DFT results

Within CCSD(T)//ωB97X-D3(BJ), the reaction GaF2(g) + e⁻ → GaF⁺(g) + F(g) + 2e⁻ (remark: not checked against measurements) is found to have a thermodynamic threshold energy at 0 K of 13.51 eV.
Within RPBE at r2SCAN's lattice, a complex of substitutional C on the O site and F at an interstitial site in low quartz (silicon(IV) oxide) (q = +1, point group C1) is found to have a length of the defect's F-C bond of 1.293 Å.
B2 adsorbed on Si-terminated tetragonal MoSi2(112) was studied in RPBE//rev-vdW-DF2 (remark: the same calculation in rev-vdW-DF2 missed its lab check), where its ΔEf [BH3(g)/H2(g) reference] equals -0.68 eV.
A Zn atom (neighbours O at 1.87, 1.89 and 1.91 Å; nearest metal Ga at 2.98 Å; 2.7 Å from the defect) at an O vacancy (charge +2; the missing O was bonded to 1 In, 2 Ga and 1 Zn; nearest metals Ga at 2.2 Å, Ga at 2.2 Å, In at 2.3 Å, Zn at 2.7 Å and In at 3.3 Å) in a-InGaZnO4 was studied in r2SCAN (remark: such values missed their lab check; a learned potential made the glass), where its QCC C_Q for Zn-67 equals 52.3 MHz and its electric field gradient asymmetry parameter equals 0.25.
scission of chemisorbed BN into adsorbed B and N on C54-TiSi2(111) terminated by Si was studied in harmonic transition-state theory on r2SCAN+rVV10//rev-vdW-DF2 (remark: the same calculation in rev-vdW-DF2 missed its lab check on barriers; the surface itself rearranges; the barrier may be too low, as DFT didn't follow the whole path), where its log10 of the forward rate constant in s⁻¹ at 200 °C equals -1.8, its log10 of the forward rate constant in s⁻¹ at 300 °C equals 0.8, its log10 of the forward rate constant in s⁻¹ at 400 °C equals 2.7 and its log10 of the reverse rate constant in s⁻¹ at 300 °C, per site at unit coverages equals -0.1.
C15 Al2Sc (Fd-3m) (grain-boundary-free, perfectly rough surfaces (p = 0), orientationally averaged) was studied in r2SCAN + a Boltzmann size-effect model (remark: not checked against measurements; its bulk resistivity comes from a calculation that missed its lab check), where its electrical resistivity at T = 295 K for a square cross-section interconnect line with 5 nm width equals 43.5 μΩ cm, its electrical resistivity at T = 295 K for a square cross-section interconnect line with 10 nm width equals 29.5 μΩ cm, its electrical resistivity at T = 295 K for a square cross-section interconnect line with 20 nm width equals 22.4 μΩ cm and its electrical resistivity at T = 295 K for a square cross-section interconnect line with 50 nm width equals 18.3 μΩ cm.
Within r2SCAN, a Ga atom (neighbours O at 1.83, 1.85 and 1.93 Å; nearest metal Ga at 2.89 Å; 1.81 Å from the defect) with the most spin in its sphere at an O vacancy holding one H (charge 0; as H on metal; the missing O was bonded to 1 In and 2 Ga; nearest metals Ga at 1.8 Å, Ga at 1.9 Å, In at 2.2 Å, Ga at 3.5 Å and Ga at 3.8 Å) in amorphous In-Ga-Zn-O (In:Ga:Zn = 2:3:1) (remark: not checked against measurements; a learned potential made the glass; this method's Ga and In couplings were 30 to 70% too small in two measured radicals; the isotropic part lacks core polarization; this form is never the stable one in HSE06) is found to have a ⁶⁹Ga isotropic HFC constant of 1492 MHz, a smallest-magnitude principal component of the ⁶⁹Ga HFC tensor of 1431 MHz, a principal value of A(⁶⁹Ga) with the second-largest magnitude of 1434 MHz and a principal value of A(⁶⁹Ga) with the largest magnitude of 1612 MHz.
the fcc Cu symmetric tilt GB (Σ = 25, GB plane (710), tilt axis [001]) was studied in PBEsol (remark: the same calculation in r2SCAN missed its lab check; a lower structure may exist; may depend on the cell's size), where its γGB equals 0.874 J m-2.
Within r2SCAN+rVV10, aniline adsorbed on hydroxylated m-ZrO2(-111) with 4.5 × 10¹⁴ bridging OH/cm² (lateral cell area: 1.33 nm²) (remark: not checked against measurements; includes a rearrangement of the surface) is found to have an energy change on adsorption of the intact molecule (negative if bound) of -1.61 eV.
δ-Ni2Si(100) (axes b < a < c), Ni-terminated: cyclo[C(CH2CH3)(SiCl3)CHCHCHCH]* → cyclo[C(CH2CH3)(SiCl2)CHCHCHCH]* + Cl* was studied in r2SCAN+rVV10//rev-vdW-DF2 (remark: not checked against measurements), where its energy of reaction with all species adsorbed separately equals -1.40 eV.
Within ωB97M-V//ωB97X-D3(BJ), the gas-phase dissociation TiF4(PH3)⁺ (in loosely held pieces) → TiF3(PH3)⁺ + F (remark: not checked against measurements) is found to have a dissociation energy at 0 K of 3.15 eV.
Hf(MeCp)2Me(OMe) adsorbed on hydroxylated monoclinic HfO2(-111), with 2.3 terminal OH and 2.3 bridging OH per nm² (coverage 0.76 per nm², intact) was studied in rev-vdW-DF2//r2SCAN+rVV10 (remark: not checked against measurements), where its ΔE_ads (negative means binding) equals -1.09 eV.
An In atom (bonded to 6 O at 2.08 to 2.63 Å) in amorphous In-Ga-Zn-O (In:Ga:Zn = 2:1:2) (pristine structure from quench run 2) was studied in LAK on r2SCAN geometries (remark: such values missed their lab check, which had only other elements; a learned potential made the glass), where its nuclear quadrupole interaction constant C_Q(¹¹⁵In) equals -129 MHz.
Within PW6B95-D3(BJ)//ωB97X-D3(BJ), the reactant complex of the gas-phase ligand exchange Ir(C2H4)2Cp + AlH3 → IrH(C2H4)2 + AlH2Cp (singlet spin state) (remark: not checked against measurements) is found to have a H(298 K) − ΣH(free reactants, 298 K) of -85.9 kJ mol⁻¹.
SiOBr⁻ formation by electron attachment to gas-phase SiOClBr with loss of a neutral chlorine atom was studied in ωB97M-V//ωB97X-D3(BJ) (remark: not checked against measurements), where its thermodynamic threshold energy at 0 K equals 0.95 eV.
ZnEt2 adsorbed on fluorinated bixbyite In2O3(111), with 3.4 bridging F per nm² (coverage 0.56 per nm², reacted: split into ZnC2H5 (on F and O) and C2H5 (on O), 1 Zn-C bond opened) was studied in r2SCAN+rVV10 (remark: not checked against measurements; electrons probably enter the slab's conduction band, so it's sensitive to the cell and method; other products may be lower), where its reaction energy for chemisorption from the gas, with reaction at the surface (negative = exothermic) equals -1.45 eV.
Within r2SCAN, an In atom (neighbours O at 2.03, 2.16 and 2.25 Å; nearest metal Ga at 2.83 Å; 2.94 Å from the defect) with the most spin in its sphere at an O vacancy holding one H (charge 0; as H on metal; the missing O was bonded to 3 Ga; nearest metals Ga at 1.8 Å, Ga at 2.0 Å, Ga at 2.3 Å, In at 2.9 Å and Zn at 3.1 Å) in amorphous In-Ga-Zn-O (In:Ga:Zn = 1:4:1) (remark: a learned potential made the glass; the structure isn't a minimum in HSE06; this form is never the stable one in HSE06) is found to have a s contribution to the local spin moment in the PAW sphere of 0.156 electrons, a p spin population ρp inside the atom's PAW sphere of 0.078 electrons and a d component of the site-projected spin magnetisation (PAW sphere) of 0.003 electrons.
an isolated pair of neutral Na and Tl atoms (lowest electronic state found, relative to the separate atoms) was studied in scalar-relativistic CCSD(T) (remark: not checked against measurements; lacks spin-orbit coupling, which matters here), where its pair potential V(r) at r = 2.6 Å equals -0.299 eV and its pair potential V(r) at r = 2.8 Å equals -0.601 eV.
the reaction SiH2* → SiH* + H* on Si-terminated Mo5Si3(110) was studied in r2SCAN+rVV10//rev-vdW-DF2 (remark: the same calculation in rev-vdW-DF2 missed its lab check), where its activation barrier relative to the adsorbed reactant equals 0.19 eV.
Within rev-vdW-DF2, gaseous Zr(C7H7)2Cl2 (C7H7 has SMILES C=Cc1cc[cH-]c1) (from the crystal with space group C2/c, 2 formula units per primitive cell) is found to have a dipole moment of 4.03 D, a minimum harmonic wave number of 24 cm^-1, a mean r(Zr–Cl) of 2.423 Å and a mean r(Zr–C) of 2.535 Å.
Within PW6B95-D3(BJ)//ωB97X-D3(BJ), the gas-phase reaction Mo(MeCp)(CO)(NO) + Si(NH2)4 → MoH(NHSi(NH2)3)(MeCp)(CO)(NO) (second reactant: a molecular model of an amino group; surface modeled: silicon nitride) (remark: not checked against measurements) is found to have a heat of reaction ΔH at 298 K of -62.6 kJ mol⁻¹.
the gas-phase reaction MoH2(EtCp)2 → MoH(EtCp)2 + H was studied in PBE0-D3(BJ) (remark: not checked against measurements), where its ΔH_rxn at 298 K equals 268.5 kJ mol⁻¹ and its ΔrS at 298 K, 1 bar equals 118 J/(mol K).
the gas-phase ion-pair formation e⁻ + MoO2Cl(OEt) → MoOCl(OEt)⁺ + O⁻ + e⁻ was studied in B2GP-PLYP-D3(BJ)//ωB97X-D3(BJ) (remark: not checked against measurements), where its thermodynamic threshold energy at 0 K equals 13.09 eV.
the gas-phase reaction BCl2(O2CH) → BHCl2 + CO2 was studied in ωB97M-V//PBE0-D3(BJ) (remark: not checked against measurements), where its heat of reaction at 298 K (ΔH, negative if exothermic) equals 64.1 kJ mol⁻¹, its Gibbs free energy of reaction at 298 K and 1 bar equals 25 kJ mol⁻¹, its Gibbs free energy of reaction at 500 K and 1 bar equals -3 kJ mol⁻¹ and its Gibbs free energy of reaction at 700 K and 1 bar equals -30 kJ mol⁻¹.
Within HSE06, an O vacancy with added N near the interface of amorphous HfO2 on amorphous InGaZn4O7 (1.8 Å into the amorphous InGaZn4O7 from interface 1) (remark: one site in one model; a metastable level; the glass itself may hold the carrier; includes a wider rearrangement of the stack; this method missed its lab check) is found to have a +3/+2 trap level above the valence band edge of amorphous InGaZn4O7 of 2.40 eV.
a single gas-phase pair of neutral Cl and As atoms (lowest-energy state found, μ > 0 for As(δ+) polarity) was studied in scalar-relativistic r2SCAN, where its dipole moment with the atoms 1.1 Å apart equals -2.15 D, its dipole moment with the atoms 1.2 Å apart equals -2.23 D, its dipole moment with the atoms 1.3 Å apart equals -2.18 D, its dipole moment with the atoms 1.4 Å apart equals -2.02 D, its dipole moment with the atoms 1.5 Å apart equals -1.76 D and its dipole moment with the atoms 1.6 Å apart equals -1.41 D.
the product complex for the gas-phase ligand-exchange reaction ZnCl2 + AlH(CH3)2 → ZnHCl + Al(CH3)2Cl (singlet spin state) was studied in PBE0-D3(BJ)//ωB97X-D3(BJ) (remark: not checked against measurements), where its H(298 K) − ΣH(free reactants, 298 K) equals -172.1 kJ mol⁻¹.
a free-standing (001)-oriented anatase TiO2 film (I41/amd, 6 cation layers thick) (bare slab, in-plane cell relaxed, areas from the unrelaxed cell) was studied in r2SCAN+rVV10 (remark: not checked against measurements; the k-mesh can miss a band edge), where its ionization energy averaged over both surfaces equals 7.61 eV, its electron affinity averaged over both surfaces equals 4.67 eV and its calculated bandgap (counting any surface states) equals 3.0 eV.
Within ωB97M-V//ωB97X-D3(BJ), the gas-phase ion-pair formation e⁻ + CF3OH → CF3⁺ + OH⁻ + e⁻ (parent molecule: trifluoromethanol) (remark: not checked against measurements) is found to have a thermodynamic threshold energy at 0 K of 12.11 eV.
[GeF3(OH)2]− in water (trigonal bipyramidal, spin multiplicity 1) was studied in B3LYP-D4/C-PCM with no outer waters, where its d(O–H) of the most positively charged hydrogen equals 0.971 Å, its ZPE correction equals 89.1 kJ mol⁻¹ and its Ge coordination number equals 5.
H in an interstitial site at the commensurate Al3Sc(111)/low-quartz SiO2(0001) interface with O termination on the SiO2 side (ground-state solute site, one solute per 0.87 nm² of interface, lattice-matched at 3:4 surface cells with a 30° twist, SiO2 strained by 1.7% and 1.7%) was studied in r2SCAN (remark: an idealized interface, with no sites tried inside the SiO2; the partner has distorted; a lower structure may exist), where its nearest Sc neighbor distance of the H solute equals 1.95 Å, its nearest O neighbor distance of the H solute equals 2.62 Å, its Bader charge of the H solute equals -0.65 e and its Voronoi atomic volume of segregated H equals 15.5 Å³.
gaseous ZnMeI (name: iodo(methyl)zinc) was studied in ωB97M-V//ωB97X-D3(BJ), where its Zn 4s character of the excess-electron orbital in the relaxed anion equals 46 %, its C 2p character of the excess-electron orbital in the relaxed anion equals 13 %, its I 5p character of the excess-electron orbital in the relaxed anion equals 10 %, its C 2s character of the excess-electron orbital in the relaxed anion equals 4 %, its residual weight of the relaxed anion's extra-electron orbital after projecting out the occupied free-atom shells equals 24 % and its excess-electron orbital RMS radius (optimised anion) equals 2.4 Å.